{"formula": "HfZr2Pt3Al3", "sg": "Amm2", "xc": "DFT (r2SCAN)", "remark": "doubtful: the cell and its end members may not have kept one structure", "mixing enthalpy with respect to P-62m HfPtAl and P-62m ZrPtAl [meV/atom]": -2.386}